At the DD-PBE0 on HSE06 geometries level, N on O's site in α-quartz SiO2 (space group P3221) (charge +1, spin 1, about C1 symmetry) (remark: such values missed their lab check; HSE06, which gave the structure, may spread the hole too far; not corrected for spin contamination) shows a zero-field splitting D (spin-spin part only) of 53616 MHz and a size of the zero-field splitting E (spin-spin part only) of 288 MHz.

According to r2SCAN ΔSCF, a Zn atom (neighbours O at 1.94, 1.96, 1.97 and 2.13 Å; nearest metal Zn at 2.87 Å; 2.11 Å from the defect) at an O vacancy (charge +2; the missing O was bonded to 1 In and 3 Zn; nearest metals Zn at 2.0 Å, Zn at 2.1 Å, In at 2.3 Å, Zn at 2.6 Å and In at 3.2 Å) in amorphous InGaZnO4 (remark: not checked against measurements; a learned potential made the glass; without the cell's charged background, about 0.2 eV higher per unit of positive charge) has a core-level Zn 2p binding-energy shift (relative to its element's mean in the defect-free film) of 0.23 eV.

At the r2SCAN+rVV10 level, bare m-HfO$_2$(001) + 8.5 HCl(ads)/nm² in a rearranged geometry (1.05 nm² slab cell) (remark: a rebuilt layer, which a real surface needn't reach) shows a mean Bader charge (added Cl bonded to 1 Hf) of -0.69 e and a mean Cl-Hf bond length (added Cl bonded to 1 Hf) of 2.523 Å.

According to r2SCAN+rVV10, Mo(NtBu)2(NMe2)2 adsorbed on bare Ru(0001) (molecular adsorption, coverage 0.63 nm⁻²) (remark: this method missed its lab check; partly dissociated, with a bond stretched by over 18%) has an adsorption energy (negative if bound) of -4.48 eV.